crystal, space group, system, method, remark, result
LaLi₃As₂, P-3m1, -, MS1, -, atomic volume 19 Å3/atom
VNa₂KO₄, I-42m, P = 7.5 GPa, r2SCAN, without LO-TO splitting, maximum zone-center phonon frequency (no LO-TO splitting) 859 cm-1
FeMn₅, P-62m, -, MACE-MPA-0 (machine-learned potential), -, minimum optical phonon frequency ω_min at the Γ point (imaginary modes negative) 127.0 cm-1
Hf₂YN₃, P-3m1, -2% axial strain in the [0001] direction, r2SCAN, -, atomic volume 12 Å3/atom
Cd₇S₄TeSe₂, Cm, -, SevenNet-l3i5 (machine-learned potential), -, minimum optical phonon frequency ω_min at the Γ point (imaginary modes negative) 26.28 cm-1
Mg2Cd, C2/c, -, r2SCAN, -, room-temperature resistivity 7 μΩ cm
Ir₃SrB₂, P6/mmm, -, HSE06, -, compression modulus 241 GPa
Ni₅Co, Cmmm, -, PBEsol, -, magnetic moment per atom 0.8 μB per atom
NaKTeBr₆, P312, +1% axial strain in the [11-20] direction, B3PW91, -, calculated direct band gap 3.725 eV
antiperovskite Sr3SnO, Pm-3m, -2.4% biaxial strain in the (001) plane, r2SCAN, -, atomic volume 26 Å3/atom
Ta2CoAl3, R-3m, "+1% uniaxial strain along [11-20], other dimensions held", PBEsol, without LO-TO splitting, maximum zone-center phonon frequency (no LO-TO splitting) 542 cm-1
Au₃Ag₅V₂, Amm2, -, SevenNet-0 (machine-learned potential), doubtful: it relaxed to a cell whose proportions differ from the given one's by over 8%, polycrystalline shear modulus in the Voigt-Reuss-Hill approximation 26.66 GPa; polycrystalline Young's modulus (Hill) 74.34 GPa; highest Γ-point phonon frequency of the simulation cell 194.0 cm-1; excess enthalpy over a mechanical mixture of I4/mmm VAu₄ and I4/mmm VAg₄ -14.02 meV per atom; Poisson's ratio (Hill) 0.394; polycrystalline longitudinal elastic wave velocity v_l 3.560 km/s
ZrAg2Au, I4/mmm, -, HSE06, -, atomic volume 18 Å3/atom
ordered Ta₀.₇₅Nb₀.₂₅Cr₂, P-4m2, -, PET-OMat-S (machine-learned potential), -, compression modulus 234 GPa
AlNiFeTi, F-43m, "+4.5% (001) biaxial strain, out-of-plane dimension fixed", PBEsol, -, density of states within about 0.2 eV of the Fermi energy 0.704 states/eV per atom; average v_F 2.567 10⁵ m/s; spin polarization near E_F 18.44 %; max. atomic spin moment m_s 0.682 μ_B; E_strained − E_unstrained 54.95 meV per atom; mean in-plane normal stress in the tension-positive convention 14.68 GPa
Ni2GaAl, Fm-3m, -, HISS, -, calculated energy band gap 0.0 eV